Q: What does MVS give for USSe (Pnma, orthorhombic) ([100] axis strained uniaxially by +1.5%) (remark: doubtful: the cells may be in different spin or electronic states, so their differences needn't come from the stated change)?
A: The magnetic moment per atom is 0.67 μ_B/atom.
Experimentally, unstrained USSe (PbCl2 type, Pnma) has a saturation moment per atom of 0.333 μB.

Q: What does BEEF-vdW give for Nb₈AlCo₃Mo₄ (Pm3̄m, cubic)?
A: The magnetic moment per atom is 0.17 μ_B/atom.

Task: estimate the DFT (PBEsol) result for Nb₂VCr₂N₅ (R3m, rhombohedral).
Answer: magnetic moment per atom 0.33 μ_B/atom

Q: What does DFT (PBEsol) give for Cu₃Fe₇Ni₂Pd₂ (P4mm, tetragonal)?
A: The magnetic moment per atom is 1.48 μ_B/atom.

Q: What does MS2 give for Sr2RuAlO6 (Fm-3m) (remark: not the ground state)?
A: The magnetic moment per atom is 0.30 μ_B/atom.

Q: What does DFT (r2SCAN) give for MnFe₅Al₄ (P4/mmm, tetragonal)?
A: The magnetic moment per atom is 0.89 μ_B/atom.

Task: estimate the DFT (PBEsol) result for Nb2Mn4GeSi (P4/mmm).
Answer: magnetic moment per atom 0.15 μ_B/atom

Task: estimate the DFT (r2SCAN) result for Mn₄Pt₄Ni (I4/mmm, tetragonal) (remark: not the ground state).
Answer: magnetic moment per atom 1.83 μ_B/atom

Task: estimate the hybrid DFT (HSE06) result for Fe₂NiB (I4̄, tetragonal).
Answer: magnetic moment per atom 1.57 μ_B/atom

Q: What does r2SCAN-L give for Co₂BiO₆ (P3̄1m, trigonal)?
A: The magnetic moment per atom is 0.15 μ_B/atom.

Q: What does DFT (LDA) give for Na2InNiF8 (P2/m)?
A: The magnetic moment per atom is 0.08 μ_B/atom.

Task: estimate the hybrid DFT (HSE06) result for CoRh₄Ni₂Cu (P4mm, tetragonal) (in the unit cell of CoPt₄Ni₂Cu).
Answer: magnetic moment per atom 1.07 μ_B/atom

Q: What does HSE12 give for Co₄FePtNi₁₂ (P1̄, triclinic) ([100] axis strained uniaxially by +1%)?
A: The magnetic moment per atom is 1.21 μ_B/atom.

Task: estimate the DFT (r2SCAN) result for ZrMnPt₂ (P4/mmm, tetragonal) (in the unit cell of ZrMnRh₂).
Answer: magnetic moment per atom 0.00 μ_B/atom

Task: estimate the hybrid DFT (HSE06) result for Fe₃Co₃Ni (I4mm, tetragonal) (biaxially strained by +2.4% in the (110) plane).
Answer: magnetic moment per atom 2.18 μ_B/atom

Q: What does MS-B86bl give for DyCuPb (F4̄3m, cubic)?
A: The magnetic moment per atom is 1.62 μ_B/atom.

Task: estimate the DFT (PBEsol) result for Ir₂Pt₃Ni₂ (R3m, rhombohedral).
Answer: magnetic moment per atom 0.12 μ_B/atom

Q: What does DFT (PBEsol) give for LiCrSe₂ (P3̄m1, trigonal)?
A: The magnetic moment per atom is 0.75 μ_B/atom.

Q: What does hybrid DFT (HSE06) give for LaV₂O₆ (C2/m, monoclinic) ((010) biaxial strain, ε∥ = +3%, ε⊥ = 0)?
A: The magnetic moment per atom is 0.11 μ_B/atom.

Q: What does DFT (r2SCAN) give for MnFe₁₄Si (Cmmm, orthorhombic) ([100] axis strained uniaxially by +1.5%)?
A: The magnetic moment per atom is 2.26 μ_B/atom.

Task: estimate the DFT (r2SCAN) result for Y₂CoNi₄Si₃ (P4̄m2, tetragonal) (+2% [100] uniaxial strain, lateral dimensions fixed).
Answer: magnetic moment per atom 0.24 μ_B/atom

Task: estimate the DFT (r2SCAN) result for ErTiSi (P4/nmm, tetragonal) (remark: doubtful: the run may have ended in a false, metastable or unconverged electronic or spin state).
Answer: magnetic moment per atom 1.16 μ_B/atom

Q: What does DFT (r2SCAN) give for Sc₃FeO₆ (R3̄, rhombohedral) (remark: not the ground state)?
A: The magnetic moment per atom is 0.50 μ_B/atom.

Q: What does hybrid DFT (HSE06) give for UZn₂Ge₂ (I4/mmm, tetragonal)?
A: The magnetic moment per atom is 0.47 μ_B/atom.